rev-vdW-DF2 predicts that Zr2PdIn [P4/mmm] has a heat of formation of -0.49 eV/atom.